* Ca4Pt (P2/m): DFT (PBEsol) lowest zone-centre optic mode frequency (negative when imaginary) 58.23 cm-1
* B3AlP3As (Pmm2): hybrid DFT (HSE06) volume per atom 14.0 A^3/atom
* ZrVCo (Imma): DFT (PBEsol) DOS within ~0.4 eV of EF 1.109 states/eV per atom, Voigt–Reuss–Hill shear modulus 60.09 GPa, VRH Young's modulus 162.3 GPa, maximum phonon frequency at Γ (simulation cell) 304.3 cm-1, Poisson's ratio from the Hill-averaged bulk and shear moduli 0.351, polycrystalline longitudinal elastic wave velocity vl 5.847 km s⁻¹
* Ag2Ga2STe3 (P3m1), on the lattice of In2Ga2STe3: rVV10 lowest zone-centre optic mode frequency (negative when imaginary) -36.58 cm-1